Task: estimate the GGA-PBEsol result for Re3Al (Fm-3m, #225).
Answer: isotropic aggregate VP 5.198 km/s, shear sound speed (polycrystalline) 2.468 km/s and θD from the mean sound velocity 340.6 K

Task: estimate the MACE-MPA-0 (machine-learned potential) result for Ba3GeS4 (Pm-3m, #221).
Answer: isotropic aggregate VP 4.400 km/s, shear sound speed (polycrystalline) 2.464 km/s and θD from the mean sound velocity 260.1 K